DFT results

AlGa2P2As [P-3m1], at p = 4.5 GPa by DFT-HSE06 => average DOS within approximately ±0.2 eV of the Fermi level 0.270 states/eV per atom
ZrHf2B6 [P6/mmm] by DFT-HSE06 => average DOS within approximately ±0.2 eV of the Fermi level 0.078 states/eV per atom
Cr2Zn [I4/mmm] by mBEEF (remark: not the ground state; doubtful) => average DOS within approximately ±0.2 eV of the Fermi level 0.707 states/eV per atom, Fermi-surface average of vF 2.534 10⁵ m/s
Co2STe [P-4m2] by SCAN (remark: doubtful: the cell isn't fully relaxed) => average DOS within approximately ±0.2 eV of the Fermi level 0.705 states/eV per atom, Fermi-surface average of vF 2.918 10⁵ m/s
Pt2CdGa [P4/mmm] by TM => average DOS within approximately ±0.2 eV of the Fermi level 0.280 states/eV per atom, Fermi-surface average of vF 8.439 10⁵ m/s
AuNbTiTa [P4mm] by rSCAN => average DOS within approximately ±0.2 eV of the Fermi level 0.871 states/eV per atom, Fermi-surface average of vF 3.661 10⁵ m/s
NiMoAs [P-62m] by DFT-HSE06 (remark: doubtful: the average over energy may be far from the value at the Fermi level itself, and can even change the other way) => average DOS within approximately ±0.2 eV of the Fermi level 0.635 states/eV per atom
AgPdH3 [P63/mmc] by MGGAC => average DOS within approximately ±0.2 eV of the Fermi level 0.130 states/eV per atom
Pt2Mo [Immm], -3% uniaxial deformation along [010] by DFT-PBEsol => average DOS within approximately ±0.2 eV of the Fermi level 0.598 states/eV per atom, Fermi-surface average of vF 5.237 10⁵ m/s, strain energy 11.72 meV atom⁻¹, applied uniaxial stress (σ > 0 for tension) -8.279 GPa
Ag8ScZr [P4/m] by DFT-r2SCAN => average DOS within approximately ±0.2 eV of the Fermi level 0.231 states/eV per atom
TiSTe [P-3m1] by optB88-vdW => average DOS within approximately ±0.2 eV of the Fermi level 0.546 states/eV per atom
CrTi2 [Cmcm], -2.4% uniaxial deformation along [010] by DFT (LDA) => average DOS within approximately ±0.2 eV of the Fermi level 1.367 states/eV per atom